Compound; Symmetry; Method; Formation energy [eV/atom]
Ca2 Na1 Sr2; P6₃/mmc, hexagonal; r2SCAN; 0.05
Ca3 Hg4 Po1; P3̄m1, trigonal; r2SCAN; -0.76
o-CsCu₅S₃; -; r2SCAN; -0.48
B4 Nb1 Sc1; Cmcm, orthorhombic; r2SCAN; -0.97
antimony oxybromide (SbOBr); Pmn2₁, orthorhombic; r2SCAN+rVV10; -1.11
Na2Li2Cu2Se3; I4mm; HSE06; -0.95
Al1 As2 Cu1 Li2; Ibam, orthorhombic; r2SCAN+rVV10; -0.58
ordered Zr₀.₅Ti₀.₅S₂; P2/m, monoclinic; r2SCAN+rVV10; -1.63
ordered K₀.₅Na₀.₅Cl; Imma, orthorhombic; r2SCAN; -2.13
B1 Be1 Ta1; Pmmm, orthorhombic; r2SCAN; -0.67
BaTeO3; R3c; r2SCAN; -2.05
K2PbW2O8; R-3m; r2SCAN+rVV10; -2.25
CuSn3As4; P-43m; r2SCAN+rVV10; -0.04
Na2 P2 Si1; Ibam, orthorhombic; r2SCAN+rVV10; -0.51
Y3In3SnTe7; R3; r2SCAN; -1.00
B2 Se4 Zn1; I4̄, tetragonal; r2SCAN; -0.34
B1 Fe1 Nb1; P6̄2m, hexagonal; r2SCAN; -0.51
As1 Ce1 N1 Zn1; P4/nmm, tetragonal; r2SCAN; -1.15
Bi1 Li1 Te2; R3̄m, rhombohedral; HSE06; -0.58
Gd1 H8 Os1; I4mm, tetragonal; r2SCAN; -0.23
Ir1 Li4 Pt3; P6̄m2, hexagonal; r2SCAN; -0.54
c-sodium tetraselenophosphate; -; HSE06; -0.86
Mn2Pd4BiSb; R-3m; PBE; -0.22
Tb2CdTl3; P3m1; r2SCAN; -0.35